Computed values

At the GFN1-xTB (tight binding) level, SiC (Imm2) (+1.5% biaxial strain in the (001) plane) shows an energy relative to the unstrained cell of 7.219 meV/atom and a mean in-plane stress, positive in tension of 6.272 GPa. At the N12 level, pyrite-type SiN2 (+1% uniaxial strain parallel to [111]) shows an energy relative to the unstrained cell of 1.812 meV/atom and a uniaxial stress, positive in tension of 8.639 GPa.